DFT results

According to PET-OMat-S (machine-learned potential), an InZr2Mg(100) slab (I4/mmm) (8.7 Å film) has a surface formation energy of 1.28 J/m2.
According to r2SCAN, a Pt5V4Ti(110) slab (P4/mmm) (7.6 Å film) has a surface formation energy of 2.73 J/m2.
According to r2SCAN+D3(BJ), a ZnRbP(11-20) slab (P-6m2) (12.2 Å film) has a surface formation energy of 0.61 J/m2.
At the r2SCAN level, the (110) surface of RuCo2Al (Fm-3m) (6.1 Å film) (remark: doubtful) shows a surface formation energy of 2.41 J/m2.
At the PET-MAD-S 1.6 (machine-learned potential) level, a Zn2Ba(110) slab (Imma) (8.4 Å film) shows a surface formation energy of 0.61 J/m2.
At the PBEsol level, a Heusler GaRu2Mn(110) slab (6.3 Å film) (remark: not the ground state) shows a surface formation energy of 2.58 J/m2.
According to PBEsol, a Mn4GeS8(001) slab (F-43m) (9.3 Å film) has a surface formation energy of 0.30 J/m2.
According to PBEsol, a SnGa2In(101) slab (P4/nmm) (12.3 Å film) has a surface formation energy of 0.46 J/m2.
At the HSE06 level, an AlAu3Pd4(100) slab (I4/mmm) (10.2 Å film) (remark: doubtful: it includes the strain energy of another functional's geometry) shows a surface formation energy of 1.25 J/m2.
According to r2SCAN, an InTi2N(11-20) slab (R-3m) (4.6 Å film) has a surface formation energy of 1.80 J/m2.
According to EAM (force field), the (110) surface of Ag3Al7 (C2/m) (5.8 Å film) has a surface formation energy of 1.15 J/m2.
At the r2SCAN level, a Pd5Zr3(110) slab (P4/mmm) (9.7 Å film) shows a surface formation energy of 1.54 J/m2.